| Formula | Symmetry | Case | Functional | Remark | Result |
|---|---|---|---|---|---|
| β-Si3N4 | P63/m | missing Si atom adjacent to H in an interstitial position, spin-polarized, total moment 0 μB at charge state -1 and 1 μB at charge state -2, not the lowest-energy structure but a metastable one at charge state -1 | r2SCAN meta-GGA | a lower electronic state was found; one charge is never the lowest (negative U); such values missed their lab check | reorganisation energy λ for q = -1, starting at the q = -2 equilibrium geometry 0.29 eV; mean number of phonons emitted (Huang–Rhys factor) on relaxing in charge state -1 from the charge -2 geometry 3.0; ħΩ (charge -1, -1/-2 configuration coordinate) 58 meV; reorganisation energy λ for q = -2, starting at the q = -1 equilibrium geometry 0.28 eV; mean number of phonons emitted (Huang–Rhys factor) on relaxing in charge state -2 from the charge -1 geometry 2.9; ħΩ (charge -2, -1/-2 configuration coordinate) 59 meV |
| α-quartz SiO2 | P3221 | Mg on Si's site next to P on Si's site, net spin 1 μB at charge 0 and 0 μB at charge -1 | HSE06 hybrid DFT | such values missed their lab check | reorganisation energy λ for q = 0, starting at the q = -1 equilibrium geometry 0.89 eV; mean number of phonons emitted (Huang–Rhys factor) on relaxing in charge state 0 from the charge -1 geometry 23; ħΩ (charge 0, 0/-1 configuration coordinate) 28 meV; reorganisation energy λ for q = -1, starting at the q = 0 equilibrium geometry 1.38 eV; mean number of phonons emitted (Huang–Rhys factor) on relaxing in charge state -1 from the charge 0 geometry 32; ħΩ (charge -1, 0/-1 configuration coordinate) 36 meV |
| corundum (Al2O3) | - | substitutional Ni on the Al site, M_tot = 2 μ_B at q = -1, M_tot = 1 μ_B at q = -2 | r2SCAN meta-GGA | from an extrapolated curve; such values missed their lab check | reorganisation energy λ for q = -2, starting at the q = -1 equilibrium geometry 1.32 eV; mean number of phonons emitted (Huang–Rhys factor) on relaxing in charge state -2 from the charge -1 geometry 31 |
| baddeleyite-type HfO2 | - | substitutional C on the O site adjacent to substitutional La on the Hf site, O site type: 4 × Hf at mean 2.20 Å, spin polarization 0 μB at q = -1 and 1 μB at q = -2, metastable minimum used for q = -2 | r2SCAN meta-GGA | a lower electronic state was found; from an extrapolated curve; such values missed their lab check | reorganisation energy λ for q = -2, starting at the q = -1 equilibrium geometry 2.53 eV; mean number of phonons emitted (Huang–Rhys factor) on relaxing in charge state -2 from the charge -1 geometry 88 |
| ordered Hf0.5Zr0.5O2 | Pc | substitutional La on the Hf site, M_tot = 2 μ_B at q = +1, M_tot = 1 μ_B at q = 0 | HISS | the same atoms are lower as another defect; from an extrapolated curve; such values missed their lab check | reorganisation energy λ for q = +1, starting at the q = 0 equilibrium geometry 1.33 eV; mean number of phonons emitted (Huang–Rhys factor) on relaxing in charge state +1 from the charge 0 geometry 41 |
| 4H-SiC | P63mc | substitutional Ge on the Si site adjacent to a missing Si atom, both defect sites at hexagonal (h) Si positions, net magnetization 2 μB in charge state 0 and 3 μB in charge state -1, with charge state 0 in a metastable structure | r2SCAN meta-GGA | the same atoms are lower as another defect; may be a broken-symmetry spin state; the pair isn't bound at some charges; such values missed their lab check | reorganisation energy λ for q = 0, starting at the q = -1 equilibrium geometry 0.22 eV; mean number of phonons emitted (Huang–Rhys factor) on relaxing in charge state 0 from the charge -1 geometry 3.1; ħΩ (charge 0, 0/-1 configuration coordinate) 54 meV; reorganisation energy λ for q = -1, starting at the q = 0 equilibrium geometry 0.22 eV; mean number of phonons emitted (Huang–Rhys factor) on relaxing in charge state -1 from the charge 0 geometry 3.1; ħΩ (charge -1, 0/-1 configuration coordinate) 54 meV |